First-principles data

Crystal; Symmetry; Theory; Mean distance from the K site to its 4 nearest neighbours [Å]
KCsH4SO5; Cm; DFT-PBE; 2.747